{"formula": "NaFeSn2O6", "sg": "#15", "case": "+0.8% biaxial strain in the (001) plane", "xc": "r²SCAN", "remark": "not the ground state", "total magnetic moment per atom [μ_B/atom]": 0.50}